Calculated properties

[DFT-r2SCAN] IrO4Pd in I4_1md: formation energy from the elements = -0.70 eV atom⁻¹
[DFT-r2SCAN] ordered Cd0.5Zn0.5S in Cm: V/N = 22.3 Å³ per atom
[r2SCAN+rVV10] Br10FeY6 in P-1: mean Bader atomic volume of yttrium = 16.5 Å3, mean Bader atomic volume of iron = 30.7 Å3, mean Bader atomic volume of bromine = 37.9 Å3
[r2SCAN+rVV10] C28H22CuF12N8OP2 in C2: magnetic moment per atom = 0.01 μB per atom
[DFT-r2SCAN] MnFeIrAl in F-43m: reflectivity at 450 nm = 54 %, reflectivity at 550 nm = 50 %, reflectivity at 633 nm = 51 %, reflectivity at 650 nm = 51 %
[DFT-r2SCAN] GaNa2Pt3 in R-3m: maximum ρλ over the transport axes = 17.5 ×10⁻¹⁶ Ω m²
[DFT-r2SCAN] La2YNi2B2N3 in I4/mmm: elastic stiffness C11 = 244 GPa, elastic stiffness C12 = 115 GPa, elastic stiffness C13 = 133 GPa, elastic stiffness C33 = 185 GPa, elastic stiffness C44 = 92.4 GPa, elastic stiffness C66 = 102 GPa
[DFT-r2SCAN] F8Li6Zn in Fm-3m: conduction-band density-of-states effective mass = 0.73 m_0, conduction band effective density of states N_c at 300 K = 1.6e+19 cm⁻³, energy difference between the first and second conduction bands = 3.21 eV, m_h = 5.3 m_0, density of states effective mass of holes = 18 m_0, effective density of states in the valence band at 300 K = 1.9e+21 cm⁻³
[DFT-r2SCAN] AlCaLiN2 in P2_1/c: Al 3p PDOS per atom integrated over occupied states = 0.9, occupied Al 3p band center relative to the valence band maximum = -2.55 eV, N 2p PDOS per atom integrated over occupied states = 4.7, occupied N 2p band center relative to the valence band maximum = -1.55 eV
[r2SCAN+U] AsCrGaO6 in P4_2nm: electron band mass = 5.20 m_0
[DFT-r2SCAN] Rh3V2Zn in P4/mmm: Zn quadrupolar coupling constant C_Q (absolute value) = 1.11 MHz, highest pure quadrupole resonance frequency of zinc = 0.332 MHz
[DFT-r2SCAN] AgAu6La2 in P-3m1: formation energy from the elements = -0.60 eV atom⁻¹
[DFT-HSE06] CsCuF6 in R-3m: computed energy band gap = 2.76 eV
[DFT-r2SCAN] LaO2Rb in P6_3/mmc: formation energy from the elements = -2.83 eV atom⁻¹
[DFT-r2SCAN] LaPt2Sn2 in P2_1/m: shear elastic modulus = 22.6 GPa, Young's modulus E = 63.6 GPa, ν = 0.41, ρ_calc = 11.2 g/cm3, bulk modulus of elasticity = 116 GPa, universal anisotropy = 3.3
[r2SCAN shifted to the HSE06 gap] Ho2N4PmSm in P2/m: n(589 nm, E ⊥ ab) = 2.80, n (E ∥ a, λ = 589 nm) = 2.82, refractive index along the b axis at 589 nm = 2.82
[DFT-r2SCAN] HfMgPdRh in F-43m: mean Bader atomic volume of magnesium = 5.3 Å3, mean Bader atomic volume of hafnium = 13.4 Å3, mean Bader atomic volume of rhodium = 24.2 Å3, mean Bader atomic volume of palladium = 22.7 Å3
[DFT-r2SCAN] CeH6Ru in R-3m: electron effective mass in the ab plane = 18 m_0, m_e* along c = 18 m_0
[DFT-r2SCAN] Al5CoCr in P4/mmm: distance between the nearest cobalt and aluminum atoms = 2.41 Å, distance between nearest aluminum atoms = 2.60 Å, distance between the nearest chromium and aluminum atoms = 2.75 Å
[DFT-r2SCAN] Al2Ba2Zn15 in R-3m: DOS at E_F = 0.19 per eV per atom
[DFT-r2SCAN] Ru5SbSc6 in Immm: computed energy band gap = 0.00 eV
[DFT-r2SCAN] RuSc2Si2 in P4/mbm: partial DOS of Sc 3d states at E_F per eV and Sc atom = 0.56, partial DOS of Ru 4d states at E_F per eV and Ru atom = 0.68, partial DOS of Si 3p states at E_F per eV and Si atom = 0.12
[DFT-HSE06] CoLaO6Tc in P312: computed energy band gap = 1.74 eV
[DFT-r2SCAN] Ca5VN5 in Pbcm: ratio of bulk to shear moduli (K/G) = 1.82, speed of longitudinal sound waves = 7.42 km s⁻¹, transverse acoustic velocity = 4.18 km s⁻¹, average sound velocity = 4.65 km s⁻¹, θ_D = 558 K, minimum phonon thermal conductivity = 1.4 W m-1 K-1
[DFT-r2SCAN] HfNiSb in P-6m2: formation energy from the elements = -0.43 eV atom⁻¹
[DFT-HSE06] AuBiIn4Se8 in R3m: computed energy band gap = 0.31 eV
[DFT-r2SCAN] orthorhombic perovskite O3PuSr: Pu magnetic moment = 3.58 μB
[r2SCAN+rVV10 shifted to the HSE06 gap] CsRbAg2Br4 in P4/mmm: computed onset energy in excess of the band gap E_g = 1.96 eV, direct absorption edge (α = 10 μm⁻¹) = 3.59 eV, direct absorption coefficient at 589 nm = 0.00 per μm, theoretical maximum power conversion efficiency of a 0.5 μm thick solar cell from direct absorption = 1.0 %
[DFT-r2SCAN] CaGaPdSr in Amm2: Pd 4d PDOS per atom integrated over occupied states = 9.5, Pd 4d-band center vs. E_F (occupied states) = -3.14 eV, Ga 4s PDOS per atom integrated over occupied states = 1.6, Ga 4s-band center vs. E_F (occupied states) = -6.14 eV, Ga 4p PDOS per atom integrated over occupied states = 2.9, Ga 4p-band center vs. E_F (occupied states) = -1.79 eV
[DFT-r2SCAN] Ag3Au2Cu4 in C2/m: average interband dielectric loss factor ε″ over the 800–2500 nm band = 18
[r2SCAN+U] Ru-1212 (Cu2GdO8RuSr2) in P4/mbm: Gd quadrupolar coupling constant C_Q (absolute value) = 224 MHz, highest pure quadrupole resonance frequency of gadolinium = 113 MHz, electric field gradient V_zz at Cu = -10.1 ×10²¹ V/m², EFG asymmetry (Cu) = 0.00, Cu quadrupolar coupling constant C_Q (absolute value) = 53.6 MHz, highest pure quadrupole resonance frequency of copper = 26.8 MHz
[DFT-r2SCAN] ordered W0.5Mo0.5 in Cm: shear elastic modulus = 144 GPa, Young's modulus E = 371 GPa, ν = 0.29, ρ_calc = 14.7 g/cm3, bulk modulus of elasticity = 296 GPa, universal anisotropy = 0.10